Computed values

At the DFT (PBE) level, Ba6GaN5 (space group P6_3/mcm) shows a Voigt–Reuss–Hill shear modulus of 12.96 GPa, an aggregate Young's modulus Y (VRH) of 35.83 GPa, a C11 of 80.85 GPa, a C12 of 47.83 GPa, a C13 of 25.30 GPa and a C33 of 99.98 GPa.
According to PET-MAD-S 1.6 (machine-learned potential), Mg4Sb2O9 (space group P-3c1) has a Voigt–Reuss–Hill shear modulus of 92.78 GPa, an aggregate Young's modulus Y (VRH) of 231.6 GPa, a C11 of 287.9 GPa, a C12 of 105.2 GPa, a C13 of 78.69 GPa and a C33 of 279.3 GPa.
According to GFN1-xTB (tight binding), In2PAs (space group R3m) has a Voigt–Reuss–Hill shear modulus of 18.27 GPa, an aggregate Young's modulus Y (VRH) of 49.75 GPa, a C11 of 88.39 GPa, a C12 of 47.55 GPa, a C13 of 42.51 GPa and a C33 of 95.83 GPa.
According to PBE+D3(BJ), LuScO2Br2 (space group P4mm) has a Voigt–Reuss–Hill shear modulus of 21.20 GPa, an aggregate Young's modulus Y (VRH) of 54.48 GPa, a C11 of 161.9 GPa, a C12 of 41.91 GPa and a C13 of 14.88 GPa.
At the PET-MAD-S 1.6 (machine-learned potential) level, AuBe (space group Pm-3m) shows a Voigt–Reuss–Hill shear modulus of 42.44 GPa, an aggregate Young's modulus Y (VRH) of 115.6 GPa and a ΔE relative to P213 of 72.99 meV/atom.
According to PET-OMat-S (machine-learned potential), Li2SmNd (space group Fm-3m) has a Voigt–Reuss–Hill shear modulus of 9.25 GPa, an aggregate Young's modulus Y (VRH) of 24.82 GPa, a C11 of 28.63 GPa, a C12 of 24.91 GPa, a C44 of 22.69 GPa and a ν_VRH of 0.342.
According to PET-OMat-S (machine-learned potential), LaO (space group Fm-3m) has a Voigt–Reuss–Hill shear modulus of 49.38 GPa, an aggregate Young's modulus Y (VRH) of 130.3 GPa, a C11 of 232.5 GPa, a C12 of 63.95 GPa and a C44 of 33.99 GPa.
At the DFT (PBEsol) level, Sc3GaN4 (space group P4/mmm) shows a Voigt–Reuss–Hill shear modulus of 150.4 GPa, an aggregate Young's modulus Y (VRH) of 364.7 GPa, a C11 of 424.5 GPa, a C12 of 76.93 GPa, a C13 of 128.4 GPa and a C33 of 383.7 GPa.
At the PET-OMat-S (machine-learned potential) level, NiAuIn2 (space group P2/m) shows a Voigt–Reuss–Hill shear modulus of 28.94 GPa, an aggregate Young's modulus Y (VRH) of 78.18 GPa, a ν_VRH of 0.350, a polycrystalline longitudinal sound velocity of 3.561 km/s, a transverse sound velocity vt of the polycrystalline aggregate of 1.708 km/s and a Debye temperature (elastic) of 209.6 K.
When SrHfO3 (orthorhombic perovskite, Pnma) is measured, the shear modulus is 87.9 GPa (ceramic, 298 K, 91% dense, ultrasonic pulse-echo). When SrHfO3 (perovskite, Pnma) is measured, the Young's modulus is 194 GPa. At the DFT (PBEsol) level, cubic perovskite strontium hafnate shows a Voigt–Reuss–Hill shear modulus of 104.5 GPa, an aggregate Young's modulus Y (VRH) of 261.3 GPa, a C11 of 369.3 GPa, a C12 of 76.61 GPa and a C44 of 83.24 GPa.
At the SevenNet-0 (machine-learned potential) level, WHfSi2 (space group Pmc21) shows a Voigt–Reuss–Hill shear modulus of 49.49 GPa, an aggregate Young's modulus Y (VRH) of 136.6 GPa, a ν_VRH of 0.380, a polycrystalline longitudinal sound velocity of 4.810 km/s, a transverse sound velocity vt of the polycrystalline aggregate of 2.114 km/s and a Debye temperature (elastic) of 283.8 K.
At the DFT (PBEsol) level, TiS2 (space group I-42d) shows a Voigt–Reuss–Hill shear modulus of 9.34 GPa, an aggregate Young's modulus Y (VRH) of 23.01 GPa, a C11 of 23.93 GPa, a C12 of 2.22 GPa and a C13 of 13.21 GPa.